First-principles data

DFT-r2SCAN run on monoclinic NaAuHfO3 [No. 12] finished: net magnetization = 0.0 μB per atom
DFT-r2SCAN run on rhombohedral Be7B2C3 [No. 160] finished: volumetric mass density = 2.48 g/cm^3, energy relative to competing phases = 68 meV/atom, atomisation energy per atom = 5.33 eV atom⁻¹
DFT-r2SCAN run on ZrTiGe2N5 [P21/m] finished: volumetric mass density = 5.47 g/cm^3, energy relative to competing phases = 82 meV/atom, atomisation energy per atom = 5.58 eV atom⁻¹, DOS at EF = 0.12 per eV per atom
DFT-r2SCAN run on rhombohedral TiC6 [No. 166] finished: net magnetization = 0.0 μB per atom
r2SCAN+rVV10 run on hexagonal Ti2OSe2 [No. 176] (remark: the magnetic order is undecided) finished: maximum local magnetic moment = 0.39 μB, spontaneous magnetization = 0.00 T, magnitude of the spin polarisation P at the Fermi energy = 0.00 %, lowest energy among non-FM spin configurations, referenced to FM = -4 meV per magnetic atom
DFT-r2SCAN run on orthorhombic SrMg3In [No. 51] finished: mean atomic volume = 28 Å³ per atom
r2SCAN+rVV10 run on monoclinic LaHfO2(AsO4) [No. 14] finished: mean atomic volume = 13 Å³ per atom
derived from the RPA on formation and cohesion (on r2SCAN's orbitals) run on LiSc2O3 [Immm] finished: RPA formation energy per O atom = -6.34 eV
r2SCAN+rVV10 run on In3AsS6 [C2/m] finished: computed band gap Eg = 0.8 eV
DFT-r2SCAN run on CaMgMnN2 [P3m1], (01-12) surface (remark: may be polar) finished: surface energy σ = 1.2 J m-2
DFT-r2SCAN run on tetragonal WIr12In3B2 [No. 115] finished: modulus of rigidity = 135 GPa, elastic modulus = 350 GPa
DFT-r2SCAN run on monoclinic SrV3Si2 [No. 12] finished: net magnetization = 0.0 μB per atom